Formula, Symmetry, Case, Method, Remark, "Relaxation volume ΔV_rel of the -1 charge state, Fermi energy at the valence band edge [Å3]", Ω_rel for q = -1 with EF at the conduction-band minimum [Å3], "Gradient of formation energy against tensile biaxial strain, (001) plane, charge -1, p-type limit (EF at VBM) [meV/%]", "Minimum ∂E_form/∂ε over orientations, uniaxial tension along [110] with lateral relaxation, charge state -1, Fermi level at Ev [meV/%]", "Formation energy change per unit tensile strain under [110] uniaxial stress, highest value over orientations, q = -1, EF at the valence band maximum [meV/%]"
3C-SiC, F-43m, "Mg on Si's site, in its lowest form at each charge", HSE06 hybrid DFT, not checked against measurements, 7.8, 8.2, -150, -99, -59